Relaxed structures from a DFT study of 4H-SiC (P63mc) with Ti on 2.78% of the C sites (1.3×10²¹ cm⁻³); periodic array of neutral dopants, site beside 4 Si (quasi-cubic), at the undoped r2SCAN lattice

They can include metastable forms, forms that only their symmetry keeps from distorting, and reference structures, such as a clean host or a free molecule. Many lattices were held, and may come from another functional.

A doped cell (35 C, 36 Si and 1 Ti atoms), relaxed in r2SCAN on the undoped crystal's lattice:
72
Lattice="9.2335 0 0 -4.6167 7.9964 0 0 0 10.0772" pbc="T T T"
Si 1.525 2.626 0.019
Si 7.709 2.626 0.019
Si 0 5.316 0
Si 4.617 7.88 0.186
C 3.273 0.11 1.804
C 5.96 0.11 1.804
C 1.515 2.616 1.904
C 7.719 2.616 1.904
C 4.617 2.704 1.872
C -3.034 5.331 1.895
C 0 5.317 1.892
C 3.034 5.331 1.895
Si 3.087 1.822 2.517
Si 6.146 1.822 2.517
Si -1.518 4.39 2.53
Si 1.518 4.39 2.53
Si 4.617 4.415 2.515
Si -2.585 7.121 2.496
Si 0 7.107 2.519
Si 2.585 7.121 2.496
Si 0 1.561 2.574
Ti 4.617 6.924 2.68
C 3.08 1.79 4.413
C 6.153 1.79 4.413
C -1.534 4.439 4.42
C 1.534 4.439 4.42
C 4.617 4.473 4.408
C -3.034 7.108 4.395
C 0 7.116 4.419
C 3.034 7.108 4.395
C 0 1.819 4.482
Si 0 0.054 5.049
Si 4.617 2.68 5.04
Si 0 5.329 5.046
Si 3.086 0.02 5.057
Si 6.147 0.02 5.057
Si -1.534 2.673 5.064
Si 1.534 2.673 5.064
Si -3.054 5.329 5.05
Si 3.054 5.329 5.05
C 3.076 0 6.932
C 6.158 0 6.932
C 1.541 2.653 6.948
C 4.617 2.678 6.919
C 7.693 2.653 6.948
C -3.069 5.321 6.927
C 0 5.324 6.932
C 3.069 5.321 6.927
C 4.617 7.967 6.925
Si 4.617 0.901 7.536
Si 1.525 0.873 7.587
Si 7.709 0.873 7.587
Si 0 3.542 7.573
Si 3.07 3.545 7.571
Si 6.164 3.545 7.571
Si -1.536 6.215 7.559
Si 1.536 6.215 7.559
Si 4.617 6.194 7.561
C 4.617 0.912 9.401
C 4.617 6.152 9.429
C 1.516 0.852 9.479
C 7.717 0.852 9.479
C 0 3.539 9.465
C 3.06 3.537 9.462
C 6.174 3.537 9.462
C -1.532 6.219 9.455
C 1.532 6.219 9.455
Si 3.095 0.019 10.022
Si 6.138 0.019 10.022
Si 4.617 2.676 10.057
Si -3.07 5.317 10.066
Si 3.07 5.317 10.066

A doped cell (35 C, 36 Si and 1 Ti atoms), relaxed in r2SCAN on the undoped crystal's lattice:
72
Lattice="9.2335 0 0 -4.6167 7.9964 0 0 0 10.0772" pbc="T T T"
Si 0 5.331 0
Si 0 0 0.23
C 3.172 0.028 1.856
C 6.061 0.028 1.856
C 1.61 2.733 1.856
C 4.617 2.665 1.885
C 7.623 2.733 1.856
C 3.055 5.235 1.856
C 6.179 5.235 1.856
C 0 5.331 1.895
Si 3.083 1.78 2.517
Si 6.151 1.78 2.517
Si 0 2.166 2.48
Si -1.544 4.439 2.529
Si 1.544 4.439 2.529
Si 4.617 4.437 2.517
Si -2.741 6.914 2.48
Si 2.741 6.914 2.48
Si 0 7.114 2.529
Ti 0 0 2.841
C 0 1.803 4.398
C 3.075 1.775 4.409
C 6.159 1.775 4.409
C -1.542 4.44 4.424
C 1.542 4.44 4.424
C 4.617 4.446 4.409
C -3.055 7.095 4.398
C 0 7.112 4.424
C 3.055 7.095 4.398
Si 3.08 0.004 5.048
Si 6.153 0.004 5.048
Si 1.544 2.666 5.048
Si 4.617 2.665 5.028
Si 7.69 2.666 5.048
Si 0 5.331 5.046
Si 3.08 5.327 5.048
Si 6.153 5.327 5.048
Si 0 0 5.14
C 3.074 0.002 6.934
C 6.159 0.002 6.934
C 1.539 2.661 6.934
C 4.617 2.665 6.91
C 7.695 2.661 6.934
C 0 5.331 6.931
C 3.081 5.333 6.934
C 6.152 5.333 6.934
C 0 0 6.97
Si 1.543 0.891 7.6
Si 4.617 0.893 7.552
Si 7.69 0.891 7.6
Si 0 3.554 7.562
Si 3.082 3.552 7.552
Si 6.151 3.552 7.552
Si -1.539 6.219 7.562
Si 1.539 6.219 7.562
Si 4.617 6.214 7.6
C 4.617 0.896 9.433
C 3.084 3.55 9.433
C 6.149 3.55 9.433
C 1.535 0.886 9.483
C 7.698 0.886 9.483
C 0 3.553 9.456
C -1.54 6.22 9.456
C 1.54 6.22 9.456
C 4.617 6.224 9.483
Si 3.084 0.011 10.057
Si 6.149 0.011 10.057
Si 1.552 2.665 10.057
Si 4.617 2.665 10.069
Si 7.682 2.665 10.057
Si 3.084 5.32 10.057
Si 6.149 5.32 10.057

A doped cell (35 C, 36 Si and 1 Ti atoms), relaxed in r2SCAN on the undoped crystal's lattice:
72
Lattice="9.2335 0 0 -4.6167 7.9964 0 0 0 10.0772" pbc="T T T"
Si -1.548 2.685 0.002
Si 1.55 2.685 0.002
Si 4.618 2.685 0.012
Ti 4.618 6.993 1.541
C 3.155 0.027 1.866
C 6.081 0.027 1.866
C 1.53 2.617 1.875
C 7.706 2.617 1.875
C 4.618 2.686 1.895
C -3.044 5.319 1.907
C 0.001 5.309 1.875
C 3.046 5.319 1.907
Si 0.001 1.515 2.423
Si 3.08 1.785 2.514
Si 6.156 1.785 2.514
Si -1.52 4.395 2.51
Si 1.522 4.395 2.51
Si 0.001 7.091 2.503
Si 4.618 4.431 2.557
Si -2.734 7.037 2.744
Si 2.737 7.037 2.744
C 0.001 1.731 4.384
C 3.083 1.761 4.413
C 6.153 1.761 4.413
C -1.532 4.414 4.402
C 1.534 4.414 4.402
C 4.618 4.441 4.44
C 0.001 7.091 4.401
C -3.025 7.072 4.549
C 3.027 7.072 4.549
Si -1.519 2.639 5.004
Si 1.521 2.639 5.004
Si 4.618 2.654 5.043
Si 0.001 5.31 5.027
Si 4.618 7.982 5.028
Si -3.054 5.291 5.08
Si 3.056 5.291 5.08
Si -1.498 7.994 5.082
Si 1.5 7.994 5.082
C 0.001 0.011 6.918
C 3.108 0.005 6.939
C 6.127 0.005 6.938
C -1.54 2.682 6.892
C 1.543 2.682 6.892
C 4.618 2.669 6.933
C 0.001 5.331 6.919
C -3.073 5.325 6.951
C 3.075 5.325 6.951
Si 1.571 0.916 7.49
Si 7.665 0.916 7.49
Si 0.001 3.552 7.54
Si 4.618 0.906 7.586
Si 3.078 3.555 7.563
Si 6.158 3.555 7.563
Si -1.531 6.222 7.557
Si 1.533 6.222 7.557
Si 4.618 6.226 7.551
C 1.616 0.959 9.349
C 7.62 0.96 9.348
C 0.001 3.558 9.44
C -1.53 6.234 9.449
C 1.532 6.234 9.449
C 4.618 6.251 9.424
C 4.618 0.908 9.467
C 3.086 3.575 9.457
C 6.149 3.575 9.457
Si 0.001 0.19 9.733
Si 3.078 0.014 10.065
Si 6.158 0.014 10.065
Si -3.057 5.343 10.06
Si 0.001 5.33 10.074
Si 3.059 5.343 10.06
